DFT results

Compound; System; Theory; Remark; Nuclear quadrupole coupling constant C_Q of ⁶⁷Zn [MHz]
a-InGaZnO4 at a low density of 4.75 g/cm³; "Zn atom (bonded to 3 O and 1 H; to 3 O without the defect; 1.83 Å from the defect) at interstitial H (charge -1; as H on metal; nearest metals Ga at 1.7 Å, Zn at 1.8 Å, Ga at 3.1 Å, In at 3.4 Å and In at 3.5 Å)"; HSE06 on r2SCAN geometries; "such values missed their lab check; a learned potential made the glass; usually not the lowest form at this charge; the sign means little, as η is near 1"; 50.2